1. gaseous LaCp⁻, doublet, anion of: (cyclopentadienyl)lanthanum: ωB97X-D3(BJ) shortest distance from the central lanthanum atom to a ligand carbon atom 2.727 Å, largest La–C separation between centre and ligand 2.800 Å